First-principles data

[r²SCAN+rVV10] Pca2₁ ZrO2 with an uncompensated oxygen-vacancy concentration of 3.12% of the O sublattice, clamped to the polar phase's (001) plane at +2% biaxial strain, in its own lowest orientation, Zr32O62 cell (remark: not checked against measurements): short lattice constant of the pseudocubic cell = 4.993 angstrom, intermediate axis length of the pseudocubic unit cell = 5.164 angstrom, pseudocubic long-axis length = 5.374 angstrom
[r²SCAN+rVV10] antipolar o-HfO2 (Pbca) with 6.25% of cation sites occupied by Ba and 12.5% by Nb, stress-free, one quasi-random Hf26Nb4Ba2O64 cell (remark: not checked against measurements): short lattice constant of the pseudocubic cell = 5.025 angstrom, intermediate axis length of the pseudocubic unit cell = 5.085 angstrom, pseudocubic long-axis length = 5.256 angstrom
[r2SCAN] antipolar o-Hf0.5Zr0.5O2 (Pbca) with 6.25% of cation sites occupied by Ba and 12.5% by Nb, stress-free, one quasi-random Hf13Zr13Nb4Ba2O64 cell (remark: not checked against measurements): short lattice constant of the pseudocubic cell = 5.057 angstrom, intermediate axis length of the pseudocubic unit cell = 5.118 angstrom, pseudocubic long-axis length = 5.285 angstrom
[r²SCAN+rVV10] orthorhombic antipolar HfO2 (space group No. 61, Pbca) containing gadolinium on 6.25% of its cation sites and charge-balancing oxygen vacancies on 1.56% of its O sites, clamped to the polar phase's (001) plane at +2% biaxial strain, in its own lowest orientation, one quasi-random Hf30Gd2O63 cell (remark: not checked against measurements): short lattice constant of the pseudocubic cell = 4.951 angstrom, intermediate axis length of the pseudocubic unit cell = 5.137 angstrom, pseudocubic long-axis length = 5.356 angstrom
[r2SCAN] Hf0.5Zr0.5O2:Gd,F (antipolar Pbca, Gd = 12.5% of cations, F = 6.25% of anions), stress-free, one quasi-random Hf14Zr14Gd4O60F4 cell (remark: not checked against measurements): short lattice constant of the pseudocubic cell = 5.087 angstrom, intermediate axis length of the pseudocubic unit cell = 5.146 angstrom, pseudocubic long-axis length = 5.287 angstrom
[r²SCAN+rVV10] orthorhombic antipolar HfO2 (space group No. 61, Pbca) containing magnesium on 3.12% of its cation sites and charge-balancing oxygen vacancies on 1.56% of its O sites, clamped to the polar phase's (001) plane at +2% biaxial strain, in its own lowest orientation, one quasi-random Hf31MgO63 cell (remark: not checked against measurements): short lattice constant of the pseudocubic cell = 4.921 angstrom, intermediate axis length of the pseudocubic unit cell = 5.116 angstrom, pseudocubic long-axis length = 5.327 angstrom
[r2SCAN] polar Pca2₁ orthorhombic ZrO2, clamped to the polar phase's (101) plane at +2% biaxial strain, in its own lowest orientation (remark: not checked against measurements): short lattice constant of the pseudocubic cell = 5.103 angstrom, intermediate axis length of the pseudocubic unit cell = 5.173 angstrom, pseudocubic long-axis length = 5.299 angstrom
[PBEsol] orthorhombic antipolar ZrO2 (space group No. 61, Pbca) containing beryllium on 3.12% of its cation sites and charge-balancing oxygen vacancies on 1.56% of its O sites, clamped to the polar phase's (001) plane at -2% biaxial strain, in its own lowest orientation, one quasi-random Zr31BeO63 cell (remark: not checked against measurements): short lattice constant of the pseudocubic cell = 4.967 angstrom, intermediate axis length of the pseudocubic unit cell = 5.148 angstrom, pseudocubic long-axis length = 5.252 angstrom
[r2SCAN] antipolar orthorhombic (Pbca) HfO2 with Y on 6.25% of the cation sites and compensating vacancies on 1.56% of the O sites, clamped to the polar phase's (001) plane at +2% biaxial strain, in its own lowest orientation, one quasi-random Hf30Y2O63 cell (remark: not checked against measurements): short lattice constant of the pseudocubic cell = 4.965 angstrom, intermediate axis length of the pseudocubic unit cell = 5.147 angstrom, pseudocubic long-axis length = 5.366 angstrom
[r2SCAN] antipolar o-HfO2 (Pbca) with 6.25% of cation sites occupied by La and 6.25% by Ta, clamped to the polar phase's (001) plane at +2% biaxial strain, in its own lowest orientation, one quasi-random Hf28La2Ta2O64 cell (remark: not checked against measurements): short lattice constant of the pseudocubic cell = 4.965 angstrom, intermediate axis length of the pseudocubic unit cell = 5.171 angstrom, pseudocubic long-axis length = 5.379 angstrom
[PBEsol] non-polar orthorhombic (Pbcn) HfO2 with S on 3.12% of the anion sites, stress-free, Hf32O62S2 cell (remark: not checked against measurements): short lattice constant of the pseudocubic cell = 4.951 angstrom, intermediate axis length of the pseudocubic unit cell = 5.220 angstrom, pseudocubic long-axis length = 5.720 angstrom
[LDA] antipolar orthorhombic (Pbca) ZrO2 with N on 3.12% of the anion sites and compensating vacancies on 1.56% of the O sites, clamped to the polar phase's (001) plane at +2% biaxial strain, in its own lowest orientation, Zr32O61N2 cell (remark: not checked against measurements): short lattice constant of the pseudocubic cell = 4.917 angstrom, intermediate axis length of the pseudocubic unit cell = 5.120 angstrom, pseudocubic long-axis length = 5.312 angstrom
[r2SCAN] polar o-ZrO2 with 6.25% of the cations replaced by Nd and 1.56% of the O sites left vacant as compensation, clamped to the polar phase's (111) plane at -2% biaxial strain, in its own lowest orientation, one quasi-random Zr30Nd2O63 cell (remark: not checked against measurements): short lattice constant of the pseudocubic cell = 5.085 angstrom, intermediate axis length of the pseudocubic unit cell = 5.119 angstrom, pseudocubic long-axis length = 5.263 angstrom
[LDA] polar orthorhombic (Pca21) ZrO2 with Zn on 3.12% of the cation sites and compensating vacancies on 1.56% of the O sites, clamped to the polar phase's (001) plane at 0% biaxial strain, in its own lowest orientation, one quasi-random Zr31ZnO63 cell (remark: not checked against measurements): short lattice constant of the pseudocubic cell = 5.014 angstrom, intermediate axis length of the pseudocubic unit cell = 5.043 angstrom, pseudocubic long-axis length = 5.206 angstrom